{"formula": "a-InGaZnO4 at a low density of 5.53 g/cm³", "case": "Ga atom (bonded to 5 O at 1.91 to 1.99 Å), defect-free, melt-quenched sample 2", "xc": "DFT-r2SCAN", "remark": "such values missed their lab check; a learned potential made the glass", "quadrupole interaction constant C_Q of the ⁷¹Ga nucleus [MHz]": 15.7, "EFG asymmetry parameter η": 0.46}